| Crystal | Symmetry | Functional | Result |
|---|---|---|---|
| NaCuMgF6 | P312 | r2SCAN | mean atoms-in-molecules (AIM) basin volume for Na 8.4 Å3; mean atoms-in-molecules (AIM) basin volume for Cu 7.0 Å3; mean atoms-in-molecules (AIM) basin volume for Mg 4.5 Å3; mean atoms-in-molecules (AIM) basin volume for F 15.0 Å3 |
| NaZnInF4 | P21/m | r2SCAN | mean atoms-in-molecules (AIM) basin volume for Na 8.3 Å3; mean atoms-in-molecules (AIM) basin volume for Zn 14.3 Å3; mean atoms-in-molecules (AIM) basin volume for In 21.3 Å3; mean atoms-in-molecules (AIM) basin volume for F 15.0 Å3 |
| K$_2$SrTiO$_4$ | Pmn2$_1$, no. 31 | r2SCAN | mean atoms-in-molecules (AIM) basin volume for K 21.1 Å3; mean atoms-in-molecules (AIM) basin volume for Sr 20.2 Å3; mean atoms-in-molecules (AIM) basin volume for Ti 8.7 Å3; mean atoms-in-molecules (AIM) basin volume for O 20.4 Å3 |
| CsTl$_2$Bi$_2$Cl$_9$ | P$\bar{3}$m1, no. 164 | r²SCAN+rVV10 | mean atoms-in-molecules (AIM) basin volume for Cs 39.4 Å3; mean atoms-in-molecules (AIM) basin volume for Tl 35.3 Å3; mean atoms-in-molecules (AIM) basin volume for Bi 19.6 Å3; mean atoms-in-molecules (AIM) basin volume for Cl 32.6 Å3 |
| BiMgF$_5$ | Immm, no. 71 | r2SCAN | mean atoms-in-molecules (AIM) basin volume for Bi 18.2 Å3; mean atoms-in-molecules (AIM) basin volume for Mg 4.4 Å3; mean atoms-in-molecules (AIM) basin volume for F 16.8 Å3 |
| NaOs$_2$F$_{11}$ | I4/mcm, no. 140 | r2SCAN | mean atoms-in-molecules (AIM) basin volume for Na 9.4 Å3; mean atoms-in-molecules (AIM) basin volume for Os 10.5 Å3; mean atoms-in-molecules (AIM) basin volume for F 14.9 Å3 |
| AlTe | R$\bar{3}$m, no. 166 | r²SCAN+rVV10 | mean atoms-in-molecules (AIM) basin volume for Al 11.4 Å3; mean atoms-in-molecules (AIM) basin volume for Te 47.9 Å3 |
| Ti$_5$Nb$_5$Ge$_6$ | Amm2, no. 38 | r2SCAN | mean atoms-in-molecules (AIM) basin volume for Ti 10.8 Å3; mean atoms-in-molecules (AIM) basin volume for Nb 17.1 Å3; mean atoms-in-molecules (AIM) basin volume for Ge 20.1 Å3 |
| Ni2TbP2 | I4/mmm | r2SCAN | mean atoms-in-molecules (AIM) basin volume for Tb 15.1 Å3; mean atoms-in-molecules (AIM) basin volume for Ni 11.3 Å3; mean atoms-in-molecules (AIM) basin volume for P 16.0 Å3 |
| Na$_4$CeIn$_3$S$_8$ | R$\bar{3}$m, no. 166 | r2SCAN | mean atoms-in-molecules (AIM) basin volume for Na 9.4 Å3; mean atoms-in-molecules (AIM) basin volume for Ce 19.3 Å3; mean atoms-in-molecules (AIM) basin volume for In 15.5 Å3; mean atoms-in-molecules (AIM) basin volume for S 31.0 Å3 |
| CaFeO$_3$ | Imma, no. 74 | r²SCAN+U | mean atoms-in-molecules (AIM) basin volume for Ca 11.3 Å3; mean atoms-in-molecules (AIM) basin volume for Fe 6.6 Å3; mean atoms-in-molecules (AIM) basin volume for O 11.9 Å3 |
| CaZrIr$_4$Si$_4$ | P4/mmm, no. 123 | r2SCAN | mean atoms-in-molecules (AIM) basin volume for Ca 12.3 Å3; mean atoms-in-molecules (AIM) basin volume for Zr 14.3 Å3; mean atoms-in-molecules (AIM) basin volume for Ir 21.6 Å3; mean atoms-in-molecules (AIM) basin volume for Si 11.8 Å3 |
| Ca$_3$NiGe$_3$ | C2/m, no. 12 | r2SCAN | mean atoms-in-molecules (AIM) basin volume for Ca 14.4 Å3; mean atoms-in-molecules (AIM) basin volume for Ni 18.6 Å3; mean atoms-in-molecules (AIM) basin volume for Ge 30.0 Å3 |
| HfTiNbPt | P4mm, no. 99 | r2SCAN | mean atoms-in-molecules (AIM) basin volume for Hf 14.8 Å3; mean atoms-in-molecules (AIM) basin volume for Ti 11.3 Å3; mean atoms-in-molecules (AIM) basin volume for Nb 20.5 Å3; mean atoms-in-molecules (AIM) basin volume for Pt 23.8 Å3 |
| MgZnO$_2$ | P3m1, no. 156 | r2SCAN | mean atoms-in-molecules (AIM) basin volume for Mg 5.0 Å3; mean atoms-in-molecules (AIM) basin volume for Zn 10.6 Å3; mean atoms-in-molecules (AIM) basin volume for O 15.8 Å3 |
| CsLiNpBr$_6$ | P$\bar{3}$1c, no. 163 | r²SCAN+U | mean atoms-in-molecules (AIM) basin volume for Cs 40.2 Å3; mean atoms-in-molecules (AIM) basin volume for Li 4.0 Å3; mean atoms-in-molecules (AIM) basin volume for Np 19.6 Å3; mean atoms-in-molecules (AIM) basin volume for Br 41.9 Å3 |
| C$_2$H$_{10}$F$_{10}$N$_2$Np$_2$ | C2/c, no. 15 | r²SCAN+rVV10 | mean atoms-in-molecules (AIM) basin volume for N 12.6 Å3; mean atoms-in-molecules (AIM) basin volume for H 3.4 Å3; mean atoms-in-molecules (AIM) basin volume for Np 14.6 Å3; mean atoms-in-molecules (AIM) basin volume for C 7.7 Å3; mean atoms-in-molecules (AIM) basin volume for F 13.4 Å3 |
| Hf3Fe2Rh | P4/mmm | r2SCAN | mean atoms-in-molecules (AIM) basin volume for Hf 13.8 Å3; mean atoms-in-molecules (AIM) basin volume for Fe 17.2 Å3; mean atoms-in-molecules (AIM) basin volume for Rh 20.8 Å3 |
| Y$_3$Cu$_4$Sn$_4$ | Immm, no. 71 | r2SCAN | mean atoms-in-molecules (AIM) basin volume for Y 16.5 Å3; mean atoms-in-molecules (AIM) basin volume for Cu 16.5 Å3; mean atoms-in-molecules (AIM) basin volume for Sn 27.7 Å3 |
| La2Ni4SnAs3 | P-4m2 | r2SCAN | mean atoms-in-molecules (AIM) basin volume for La 20.8 Å3; mean atoms-in-molecules (AIM) basin volume for Ni 14.0 Å3; mean atoms-in-molecules (AIM) basin volume for Sn 19.9 Å3; mean atoms-in-molecules (AIM) basin volume for As 20.1 Å3 |
| Gd2IrPb | P4/mmm | r2SCAN | mean atoms-in-molecules (AIM) basin volume for Gd 18.3 Å3; mean atoms-in-molecules (AIM) basin volume for Ir 27.2 Å3; mean atoms-in-molecules (AIM) basin volume for Pb 34.4 Å3 |
| TiIrZnGa | F$\bar{4}$3m, no. 216 | r2SCAN | mean atoms-in-molecules (AIM) basin volume for Ti 9.6 Å3; mean atoms-in-molecules (AIM) basin volume for Ir 22.5 Å3; mean atoms-in-molecules (AIM) basin volume for Zn 12.5 Å3; mean atoms-in-molecules (AIM) basin volume for Ga 12.8 Å3 |
| Mg$_3$RhBi | Pmma, no. 51 | r2SCAN | mean atoms-in-molecules (AIM) basin volume for Mg 7.8 Å3; mean atoms-in-molecules (AIM) basin volume for Rh 40.7 Å3; mean atoms-in-molecules (AIM) basin volume for Bi 44.1 Å3 |
| HfTiZn6 | P-6m2 | r2SCAN | mean atoms-in-molecules (AIM) basin volume for Hf 14.7 Å3; mean atoms-in-molecules (AIM) basin volume for Ti 11.4 Å3; mean atoms-in-molecules (AIM) basin volume for Zn 15.8 Å3 |